First-principles data

TiNbAu (space group No. 129) by DFT-r2SCAN -> nearest neighbours (Ti–Au) 2.74 Å, nearest neighbours (Nb–Nb) 2.80 Å
Ni$_3$FeSn$_2$(PO$_4$)$_6$ (space group No. 146) by r²SCAN+U -> states at the Fermi level per eV per atom of its element (Ni 3d) 0.76, states at the Fermi level per eV per atom of its element (Fe 3d) 0.028, states at the Fermi level per eV per atom of its element (Sn 5s) 0.003, states at the Fermi level per eV per atom of its element (Sn 5p) 0.005, states at the Fermi level per eV per atom of its element (P 3p) 0.008, states at the Fermi level per eV per atom of its element (O 2p) 0.27
Li$_4$SnSb$_2$ (space group No. 166) by DFT-r2SCAN -> electron mass (in the ab plane) 0.23 m_e, electron mass (along c) 0.26 m_e
MnInAlTe4 (space group I-4) by r²SCAN+rVV10 -> elastic constant (C16) -0.1 GPa
Fe2(TeO3)3 (space group Pnma) by r²SCAN+U -> field gradient Vzz (Fe) 2.79 ×10²¹ V/m², field gradient's asymmetry (Fe) 0.13
TbRhSn (space group No. 189) by DFT-r2SCAN -> absorption of a small sphere in water (400 to 700 nm) 12 μm²/μm³, absorption of a small sphere in water (700 to 1350 nm) 5.9 μm²/μm³
YCd$_2$ (space group No. 191) by DFT-r2SCAN -> wavelength (dip in reflectance) 510 nm, reflectance (dip in reflectance) 40 %
Ti$_2$TaSe$_6$ (space group No. 162) by r²SCAN+rVV10 (remark: metallic, and in good metals electrons carry most of the heat) -> bulk over shear modulus 1.42, longitudinal sound speed 3.51 km/s, transverse sound speed 2.12 km/s, mean sound speed 2.34 km/s, Debye temperature 248 K, minimum lattice thermal conductivity 0.55 W/(m K)